compound, space group, system, method, remark, result
antifluorite Rb2S, Fm-3m, at 6 GPa, PBEsol on HSE06 bands+SOC, -, "300 K electron mobility averaged over x, y and z 95.14 cm²/Vs"
AuAg2Sn, P3m1, -, DFT-LDA, doubtful, ⟨vF⟩ 12.36 10⁵ m/s